Simulation summary

dissociation of adsorbed N2O into adsorbed NO and N on the Ir(111) surface precovered with 1.9 MeCp ligands per nm², surface cell area 1.61 nm² by rev-vdW-DF2 (remark: the barrier may be too high, as the path starts above the reactants' lowest state) => TS bond distance of the cleaving N–N bond 1.73 Å, transition-state imaginary-mode wavenumber with immobile slab atoms, sign dropped 40 cm-1, q_Bader(ads) at the TS -0.77 e, E_ZPE(TS) − E_ZPE(IS) -0.03 eV
reaction (CH3)2NNH2* → N(CH3)2* + NH2* on Rh(111) precovered with 1.9 (MeCp) per nm², surface cell area 1.57 nm² by rev-vdW-DF2 => TS bond distance of the cleaving N–N bond 1.95 Å, transition-state imaginary-mode wavenumber with immobile slab atoms, sign dropped 245 cm-1, q_Bader(ads) at the TS -0.07 e, E_ZPE(TS) − E_ZPE(IS) -0.09 eV
splitting of surface-bound N2H4 into 2 surface-bound NH2 fragments on ruthenium(0001) with a pre-existing oxygen coverage of 5.9 atoms per nm², surface cell area 1.02 nm² by rev-vdW-DF2 => TS bond distance of the cleaving N–N bond 1.95 Å, transition-state imaginary-mode wavenumber with immobile slab atoms, sign dropped 325 cm-1, q_Bader(ads) at the TS -0.05 e, E_ZPE(TS) − E_ZPE(IS) -0.11 eV